First-principles data

Co2Nb3Rh (#8), at 12 GPa / DFT-r2SCAN / volume 14 Å³ per atom